DFT results

| compound | symmetry | system | experimental value | theory | remark | result |
|---|---|---|---|---|---|---|
| scandium zirconium titanium carbide Sc$_{2}$Zr$_{6}$TiC$_{9}$ | P$\bar{3}$1m | - | - | r2SCAN | - | volume 12.7 Å³/atom |
| Pt-Cu compound PtCu$_{6}$ | R$\bar{3}$m | (11$\bar{2}$0) surface | - | r2SCAN | - | work function 4.87 eV |
| molybdenum rhenium silicide MoReSi$_{2}$ | P2$_{1}$ | - | - | r2SCAN | - | formation energy -0.31 eV/atom |
| indium sulfide In$_{2}$S$_{3}$ | P3$_{1}$12 | temperature: 300 | - | Boltzmann equation in r2SCAN | - | mean lattice thermal conductivity at 300 K by the Boltzmann equation in r2SCAN 0.86 W/(m K); lattice thermal conductivity in its worst direction at 300 K by the Boltzmann equation in r2SCAN 0.79 W/(m K); ratio of the best direction's lattice thermal conductivity to the worst's at 300 K by the Boltzmann equation in r2SCAN 1.13; mean width of the phonons, as a share of their frequency, at 300 K by the Boltzmann equation in r2SCAN 6.70 % |
| MnGaN2 | Pna21 | - | - | r2SCAN | - | magnetic moment 0.00 μB/atom |
| cesium indium antimonide CsIn$_{2}$Sb$_{2}$ | P$\bar{3}$m1 | - | - | r2SCAN+rVV10 | - | density 5.36 g/cm³; energy above competing phases 40 meV/atom; cohesive energy 2.70 eV/atom; states at Fermi level 0.26 per eV per atom |
| Hf-Fe compound Hf$_{6}$Fe$_{23}$ | Fm$\bar{3}$m | - | - | r2SCAN | - | largest atomic moment 2.76 μB; magnetisation 1.49 T; size of the spin polarisation at Fermi level 28 %; lead of parallel spins over the best other order 62 meV per magnetic atom |
| Fe-Co-Cu compound Fe$_{8}$Co$_{3}$Cu | P4/mmm | (001) surface | - | r2SCAN | - | surface energy 2.36 J/m2 |
| copper titanium oxide Cu$_{2}$TiO$_{4}$ | I4$_{1}$/amd | - | - | r2SCAN+U | - | largest atomic moment 0.70 μB; magnetisation 0.00 T; lead of parallel spins over the best other order -6 meV per magnetic atom |
| hafnium titanium oxide HfTiO$_{4}$ | Pca2$_{1}$ | - | HfTiO4 (Pbcn): density 7.21 g/cm³ | r2SCAN | - | density 7.42 g/cm³; energy above competing phases 14 meV/atom; cohesive energy 7.29 eV/atom |
| CsNaGa2Sb8 | Pmn21 | temperature: 600, bands: hse06, carriers: electrons, doping: 19 | - | strained cells' stresses (r2SCAN+rVV10) | - | longitudinal modulus, as AMSET was given it 46 GPa |
| TcGe | P213 | spin-orbit: if heavy | - | r2SCAN with the coupling to phonons | - | Sommerfeld coefficient γ in r2SCAN, with any correction for spin-orbit coupling 5.51 mJ/(mol K²) |
| zinc titanium tin nitride Zn$_{3}$TiSn$_{2}$N$_{6}$ | Pmc2$_{1}$ | - | - | HSE06 | - | computed band gap 2.24 eV |
| Ti-Mo compound TiMo$_{2}$ | P$\bar{3}$m1 | (11$\bar{2}$0) surface | - | r2SCAN | - | work function 4.45 eV |
| Sr4Mn3O10 | Cmce | - | - | r2SCAN+U | - | density 5.24 g/cm³; energy above competing phases 4 meV/atom |
| potassium vanadium oxide KV$_{4}$O$_{9}$ | Pc | - | - | r2SCAN+U | - | shear modulus 26 GPa; Young's modulus 62 GPa |
| K2Ca6Si4O15 | P2/c | - | - | r2SCAN | - | formation energy -3.16 eV/atom |
| barium nickel oxide Ba$_{6}$Ni$_{5}$O$_{15}$ | R32 | - | - | r2SCAN+U | - | density 6.21 g/cm³; energy above competing phases -4 meV/atom |
| lanthanum scandium oxide La$_{2}$Sc$_{3}$O$_{7}$ | C2/m | - | - | r2SCAN | - | width of the clear window above the lowest plasmon 3.57 eV; width of the hyperbolic range of photon energy 0.33 eV; chroma C* 12; lightness L* 31; redness a* -2; yellowness b* -12 |
| CrSbSe$_{4}$ | C2/m | - | - | r2SCAN+rVV10 | the magnetic order is undecided | magnetic moment 0.47 μB/atom |
| Cu-Au-Ga compound Cu$_{2}$AuGa$_{8}$ | P4/mmm | - | - | r2SCAN | - | formation energy -0.07 eV/atom |
| NaTaO3 | R3c | - | - | at 0 K, r2SCAN+rVV10 | - | largest clamped Pockels coefficient r 62.69 pm/V; clamped n³r in the best direction 623.1 pm/V; largest clamped n³r over the permittivity along the field 5.11 pm/V |
| mercury zinc antimonide HgZn$_{2}$Sb$_{3}$ | P2$_{1}$/c | temperature: 600, bands: hse06, carriers: holes, doping: 19 | - | strained cells' levels (r2SCAN, without spin-orbit coupling) | - | holes' deformation potential 1.7 eV |
| Ag$_{6}$GeSi$_{2}$O$_{9}$ | P2$_{1}$2$_{1}$2$_{1}$ | - | - | r2SCAN | - | bulk modulus 80 GPa |
| SiC | F-43m | temperature: 300, grain: 20 | - | Boltzmann equation in PET-MAD, on a structure that the potential relaxed and DFT didn't | - | mean lattice thermal conductivity in grains of 20 nm at 300 K by the Boltzmann equation in a learned potential 36.16 W/(m K) |
| Zn4GaSbTe4 | R3m | - | - | an independent-particle absorption spectrum (r2SCAN, shifted to HSE06+D3's gap) | - | computed height of the onset of absorption above the band gap 0.03 eV |
| lithium nickel rhodium hydride Li$_{2}$Ni$_{6}$RhH$_{9}$ | P$\bar{3}$1m | - | - | r2SCAN | - | density 6.71 g/cm³; energy above competing phases 51 meV/atom; cohesive energy 3.34 eV/atom; states at Fermi level 0.25 per eV per atom |
| PbSiF$_{6}$ | C2/c | - | - | HSE06 | - | computed band gap 7.54 eV |
| molybdenum silicide MoSi$_{2}$ | Cccm | - | MoSi2 (I4/mmm): Young's modulus 407 GPa (ceramic, sintered); MoSi2 (tetragonal, I4/mmm): shear modulus 162.9 GPa (298 K, sample density 5.966 g/cm3, about 95% dense) | r2SCAN | - | shear modulus 181 GPa; Young's modulus 427 GPa |
| LaV3O9 | P21/m | (001) surface | - | r2SCAN | - | surface energy 0.41 J/m2 |
| strontium tungsten oxide Sr$_{3}$WO$_{6}$ | R$\bar{3}$c | - | - | r2SCAN | - | formation energy -2.96 eV/atom |
| PbBiFeHfO$_{6}$ | R3 | - | - | r2SCAN+U | - | bulk modulus 113 GPa |